Li4BaZn (Pmmm), (010) surface
functional: RPBE
remark: on the LiBa side of (010), nearest to Li
RPBE activation energy for N2 dissociation from the gas phase: 0.03 eV

orthorhombic MnFe2B (Pnma, orthorhombic), (110) surface plane
functional: RPBE
remark: on (110), next to Fe and Mn
RPBE activation energy for N2 dissociation from the gas phase: 0.31 eV
ΔE‡(N2* dissociation, RPBE): 0.88 eV
RPBE transition-state energy for N2 dissociation: 0.31 eV
final-state energy EFS for N2 dissociation (adjacent fragments, RPBE): -1.69 eV

cubic La4GaTe3 (Pm-3m, cubic), (100) surface plane
functional: RPBE
remark: on the La2GaTe side of (100), next to Ga and La
RPBE activation energy for N2 dissociation from the gas phase: 0.70 eV
final-state energy EFS for N2 dissociation (adjacent fragments, RPBE): -1.84 eV

cubic MnCoNiGa (F-43m, cubic), (110) surface plane
functional: RPBE
remark: on (110), next to Co, Mn and Ni
RPBE activation energy for N2 dissociation from the gas phase: 1.84 eV
RPBE transition-state energy for N2 dissociation: 1.84 eV
final-state energy EFS for N2 dissociation (adjacent fragments, RPBE): -1.14 eV

tetragonal Zr2AgH3 (P4/nmm, tetragonal), (001) surface plane
functional: RPBE
remark: on (001), nearest to Ag
RPBE activation energy for N2 dissociation from the gas phase: 1.99 eV

orthorhombic ZrCoSi (Pnma, orthorhombic), (101) surface plane
functional: RPBE
remark: on (101), next to Si and Zr
RPBE activation energy for N2 dissociation from the gas phase: 0.41 eV
ΔE‡(N2* dissociation, RPBE): 1.09 eV
RPBE transition-state energy for N2 dissociation: 0.41 eV

LuRuAl (Pnma), (101) surface
functional: RPBE
remark: on (101), next to Lu and Ru
RPBE activation energy for N2 dissociation from the gas phase: 0.88 eV
ΔE‡(N2* dissociation, RPBE): 1.64 eV
RPBE transition-state energy for N2 dissociation: 0.88 eV
final-state energy EFS for N2 dissociation (adjacent fragments, RPBE): 0.14 eV

orthorhombic ScNi4Ge (Cmmm, orthorhombic), (010) surface plane
functional: RPBE
remark: on the ScGe side of (010), nearest to Ge
RPBE activation energy for N2 dissociation from the gas phase: 1.38 eV
ΔE‡(N2* dissociation, RPBE): 1.58 eV
RPBE transition-state energy for N2 dissociation: 1.38 eV
final-state energy EFS for N2 dissociation (adjacent fragments, RPBE): 0.11 eV

hexagonal Mn2P, (11-21) surface plane
functional: RPBE
remark: on the second side of (11−21), next to Mn
RPBE activation energy for N2 dissociation from the gas phase: 0.70 eV
ΔE‡(N2* dissociation, RPBE): 1.17 eV
RPBE transition-state energy for N2 dissociation: 0.70 eV
final-state energy EFS for N2 dissociation (adjacent fragments, RPBE): -1.42 eV

hexagonal YNi4Ge (P6_222, hexagonal), (10-10) surface plane
functional: RPBE
remark: on the Y3Ni2Ge side of (10−10), nearest to Ni
RPBE activation energy for N2 dissociation from the gas phase: 0.31 eV
ΔE‡(N2* dissociation, RPBE): 1.44 eV
RPBE transition-state energy for N2 dissociation: 0.31 eV
final-state energy EFS for N2 dissociation (adjacent fragments, RPBE): -0.44 eV

cubic Co2CrGe (Fm-3m, cubic), (110) surface plane
functional: RPBE
remark: on (110), next to Co and Cr
RPBE activation energy for N2 dissociation from the gas phase: 0.67 eV
ΔE‡(N2* dissociation, RPBE): 1.09 eV
RPBE transition-state energy for N2 dissociation: 0.67 eV
final-state energy EFS for N2 dissociation (adjacent fragments, RPBE): -2.27 eV

monoclinic Ca2Y4NiGaGe4 (P2_1/m, monoclinic), (001) surface plane
functional: RPBE
remark: on (001), with the saddle 0.67 eV below the gas
RPBE activation energy for N2 dissociation from the gas phase: 0.00 eV